Computed values

| compound | symmetry | case | theory | remark | result |
|---|---|---|---|---|---|
| clean molybdenum (110) surface | - | reaction MoO2Cl2 → MoO2Cl* + Cl* at a full inhibitor layer of butanal (bound by butanal → C4H7O* + ½ H2; 5.9 per nm²), 1.54 nm² slab cell, gas phase at 10 Pa | transition-state theory on optB88-vdW//r2SCAN+rVV10 | not checked against measurements; from a constrained structure, not a true saddle; the adsorbed precursor is ionized, so this holds only at about one per cell; the inhibitors move aside, over an unknown barrier; the product can fall back, so it assumes a further step that takes 1 s; with estimated vibrations | log10 of the site-normalised net rate (s⁻¹) at 250 °C, parallel reactions not considered -20.1; log10 of the site-normalised net rate (s⁻¹) at 400 °C, parallel reactions not considered -18.8; log10 of the site-normalised net rate (s⁻¹) at 550 °C, parallel reactions not considered -18.0 |
| a shorted capacitor of polar (Pca21) Hf0.5Zr0.5O2 (111) between Ru(0001) electrodes | - | 6 cation planes thick, ordered alloy, hcp Ru strained to fit the film, abrupt single-domain model, polarization counted from cubic fluorite, with 1/2 O removed for each outermost cation at its top interface, polarized toward the top interface | TASK on r2SCAN+rVV10 geometries | not checked against measurements | change in the top electron barrier on going from the stoichiometric to the off-stoichiometric interface -0.48 eV |
| clean (2×2)-reconstructed GaN(000-1) with gallium adatoms | - | reaction H2(g) → H* + H* (dissociative adsorption; H goes to the N rest atom and H to the Ga adatom) at an adatom and the nearest rest atom (bare Ga and bare N), slab model with a 1.05 nm² lateral cell | RPBE//r2SCAN+rVV10 | r2SCAN+rVV10 missed its lab check on barriers | activation energy with respect to the adsorbed reactant 0.39 eV; ΔE‡ measured from the infinitely separated reactants 0.40 eV; reverse barrier 2.93 eV |
| scandium-doped wurtzite AlN (25% of cation sites) with dopants only in alternate basal planes | - | monodomain state, Al₃₆Sc₁₂N₄₈ cell at its equilibrium lattice parameters | r²SCAN | - | piezoelectric modulus e33 1.80 C/m²; piezoelectric modulus e31 -0.60 C/m²; piezoelectric modulus e15 -0.29 C/m²; effective piezoelectric stress coefficient e31,f of a clamped film -1.42 C/m² |
| organosilicate glass (SiCOH) with two methyl groups to three Si (modelled as Si27C18O45H54) | - | reaction Si-CH3 + HBr → Si-Br + CH4 of one molecule with one Si-CH3 bond, at one 1.85 Å bond picked for a low transition state, with the attacked Si bonded to 3 O and 1 C, and the leaving C to 3 H and 1 Si at angles of 110°, 111° and 112° to the bond | transition-state theory on r2SCAN+rVV10 | not checked against measurements; the glass is a bond-switching model; no tunnelling or back reaction | lg A at 900 °C (prefactor A in s⁻¹, incl. ZPVE contribution) 12.4 |
| aqueous C4H4O5²⁻ | - | singlet, protonated at alcohol O; ligand, in any protonation state: L-malate | ωB97M-V/SMD//B3LYP-D4 with no outer waters | - | highest occupied MO energy -9.308 eV; lowest virtual orbital energy εL (possibly a diffuse state) 1.090 eV; solvation energy ΔE_solv in implicit solvent -828.4 kJ/mol; electric dipole moment with respect to the center of mass 3.15 D |
| N_O substitutional defect at the 180° DW on (100) in tetragonal PbTiO₃ | - | a and b constrained to SrTiO₃ substrate values, total defect charge q = -1, defect at x, y, z = (0.5, 0, 0.5) in the non-polar parent phase cell, one per 65 Å² of wall area | LDA on r2SCAN+rVV10 geometries | not checked against measurements; uncorrected for its images' field, which can attract the wall | Eb to the domain wall (positive if attractive) 0.046 eV; abs(ΔE) between the two domains 0.002 eV |
| proton bound to O at the 180° domain wall on (11-20) in R3c LiNbO3 | - | wall of Y type, charge +1, defect at (0.25, 0.625, 0.875) in the non-polar parent phase's rhombohedral cell, coverage of one defect per 82 Å² of wall | PBEsol on r2SCAN+rVV10 geometries | not checked against measurements; the defect changes its form as the wall passes; uncorrected for its images' field, which can attract the wall | Eb to the domain wall (positive if attractive) 0.067 eV; abs(ΔE) between the two domains 0.013 eV |
| amorphous InGaZnO₄ | - | O atom (bonded to 3 In and 1 Ga; 3.58 Å from the defect) at an O vacancy (charge 0; the missing O was bonded to 1 In and 3 Zn; nearest metals Zn at 1.6 Å, In at 1.7 Å, Zn at 1.8 Å, Zn at 2.8 Å and Zn at 3.3 Å) | r²SCAN | such values missed their lab check; a learned potential made the glass; includes a lasting rearrangement of the glass | ¹⁷O quadrupole coupling constant (C_Q) -1.02 MHz; quadrupolar asymmetry 0.56 |
| substitutional fluorine impurity (F_O) in amorphous In-Ga-Zn-O of composition In:Ga:Zn = 2:1:3 | - | O site originally coordinated by three In (2.05, 2.28, 2.29 Å) and one Zn (2.16 Å) | DD-PBE0 | a learned potential made the glass; not checked against measurements; one site in one model; the ion has left its site, so it's more like an interstitial near a neutral vacancy | (-/+) defect level below the bottom of the conduction band -1.00 eV |
| HZO | Cmmm | point defect Pᵢ | DD-RSH-CAM | a lower state may be missing; an unsure finite-size correction; this method missed its lab check | (3+/5+) defect level above the top of the valence band 3.67 eV; (3+/5+) defect level below the bottom of the conduction band 2.78 eV |
| diamond cubic Si | Fd-3m | Au on Si's site next to C on Si's site, charge -1, C3v symmetry | RPBE at r2SCAN's lattice | - | average C–Si bond length (3 bonds of the defect C, 64-site supercell, single k-point) 1.938 Å |
| adlayer of Me-amd on Al-terminated θ-CuAl2(001) | - | 1.46 nm² cell, Me-amd: N,N'-dimethylacetamidinate | optB88-vdW//rev-vdW-DF2 | not checked against measurements; the surface itself rearranges; at best metastable in rev-vdW-DF2; may be far too high, as forms that rebuild the surface were set aside | average formation energy ΔE_form per adsorbed species at 4.8 adsorbates/nm², with gaseous CH₄, NH₃ and H₂ as references 3.70 eV |
| gaseous MgCl(NHtBu) | - | name: (tert-butylamido)chloromagnesium | PBE0-D3(BJ)//ωB97X-D3(BJ) | not checked against measurements | vertical IP 7.95 eV; AIE 7.69 eV; adiabatic electron affinity Eea 0.74 eV; VDE of the anion 1.45 eV |
| In-Ga-Zn oxide (amorphous, 2:3:1 metal atomic ratio) | - | 36 Ga atoms, quenched sample no. 2, free of defects | r²SCAN | such values missed their lab check; a learned potential made the glass | mean absolute C_Q(⁷¹Ga) (all sites) 16.2 MHz; mean absolute ⁷¹Ga C_Q of the 23 GaO4 sites 17.0 MHz; mean absolute ⁷¹Ga C_Q of the 12 GaO5 sites 15.2 MHz |
| the aqueous reaction H2O2 + In(OH)2(OIn(OH)2(H2O))(H2O) → In(OH)2(OOH)(H2O) + In(OH)3(H2O) | - | undissociated molecules at 1 mol/L in pure water, no explicit solvent | r2SCAN-D4/SMD//B3LYP-D4 | checked against only a few measurements | Gibbs free energy of reaction at 25 °C 45.9 kJ/mol |
| In-Ga-Zn oxide (amorphous, 3:1:1 metal atomic ratio) | - | O atom (bonded to 2 In and 1 Zn at 1.87 to 2.11 Å), quenched sample no. 3, free of defects | LAK on r2SCAN geometries | such values missed their lab check; a learned potential made the glass | ¹⁷O quadrupole coupling constant (C_Q) 4.91 MHz |
| reaction Mo((CH3)3CN)2* → Mo((CH3)3CN)* + (CH3)3CN* on Si-terminated hexagonal MoSi2(10-11) | - | - | optB88-vdW//rev-vdW-DF2 | the same calculation in rev-vdW-DF2 missed its lab check | activation energy from the adsorbed reactant 0.62 eV |
| gas-phase dissociative electron attachment e⁻ + Et2S2 → CH3CH2SSCH2⁻ + CH3 | - | parent molecule: diethyl disulfide | r2SCAN-D4//ωB97X-D3(BJ) | not checked against measurements | 0 K thermochemical limit for the reaction 1.66 eV |
| gas-phase ion-pair dissociation e⁻ + OsO₃F₂ → OsO₃F⁺ + F⁻ + e⁻ | - | - | PBE0-D3(BJ)//ωB97X-D3(BJ) | not checked against measurements | 0 K thermochemical limit for the reaction 9.31 eV |
| gas-phase reaction ReCp(CO)2(PMe3) → ReCp(CO)2 + PMe3 | - | - | PBE0-D3(BJ) | not checked against measurements | ΔH_diss(298 K) of the bond 302.4 kJ/mol; entropy of reaction at 298 K and 1 bar 180 J/(mol K) |
| clean copper (111) surface | - | reaction Hf(MeCp)2Me(OMe) → Hf(MeCp)2(OMe)* + Me* (Hf(MeCp)2Me(OMe) = methoxo(methyl)bis(methylcyclopentadienyl)hafnium) at a full inhibitor layer of butanethiol (bound by BuSH → C4H9S* + ½ H2; 6.1 per nm²), less one molecule per cell,, 1.48 nm² of surface per supercell | rev-vdW-DF2//r2SCAN+rVV10 | not checked against measurements; a lower path may exist; a surface atom is drawn up, over an unknown barrier; an unconfirmed saddle | transition-state level, with the zero of energy at the separated reactants 2.51 eV; energy barrier with respect to the adsorbed state 3.10 eV; transition-state energy difference between the inhibited and uninhibited surfaces (inhibited − uninhibited, each at its best site) 2.80 eV |
| a-In-Zn-O (cation ratio In:Zn = 5:1) | - | O atom (bonded to 4 In; 2.85 Å from the defect) at interstitial H (charge -1; as H on metal; nearest metals In at 1.9 Å, In at 1.9 Å, Zn at 2.8 Å, Zn at 2.9 Å and In at 3.1 Å) | r²SCAN | such values missed their lab check; a learned potential made the glass; usually not the lowest form at this charge; includes a lasting rearrangement of the glass | ¹⁷O quadrupole coupling constant (C_Q) 1.49 MHz; quadrupolar asymmetry 0.43 |
| monoclinic (P21/c) ZrO2 with La on 6.25% of the cation sites, Ce on 3.12% of the cation sites and compensating vacancies on 1.56% of the O sites | - | stress-free, one quasi-random Zr29La2CeO63 cell | r2SCAN+rVV10 | - | density (ρ) 5.916 g/cm^3; effective polar vibrational mode frequency 327 cm^-1 |